Calculated properties

1. Ba3Ca [Pmm2]: DFT (r2SCAN) electronic DOS in a window of about ±0.2 eV centered on the Fermi energy 1.421 states/eV per atom, direction-averaged ω_p 1.675 eV, orientationally averaged ρλ figure of merit 47.23 10⁻¹⁶ Ω m²
2. Ti₂HfZn [I4/mmm, no. 139]: PET-OMat-S (machine-learned potential) minimum optical phonon frequency ω_min at the Γ point (imaginary modes negative) 124.3 cm⁻¹